Q: What does LDA on PBEsol geometries give for Al randomly substituted for Si in TiSi2 (Fddd) (2.9 defects per 100 lattice sites, i.e. 4% of the Si sublattice)?
A: The DOS at EF is 0.41 states/(eV atom).

Task: estimate the PBEsol + non-self-consistent spin-orbit coupling on rescaled r2SCAN geometries result for a free-standing (110) slab, 1.06 nm thick, of OsAl (Pm-3m) (thickness of 5 atomic planes).
Answer: DOS at EF 0.790 states/(eV atom)

Task: estimate the PBEsol + non-self-consistent spin-orbit coupling on rescaled r2SCAN geometries result for a free-standing 0.83 nm diameter [100] nanowire of AuAl2 (Fm-3m) (18 atoms per repeat, as Al12Au6).
Answer: DOS at EF 0.374 states/(eV atom)

Q: What does r2SCAN on PBEsol geometries give for randomly placed P atoms on Al sites in Al3Sc (Pm-3m) (12.0 per 100 lattice sites, or 16% of the Al sites)?
A: The DOS at EF is 0.37 states/(eV atom).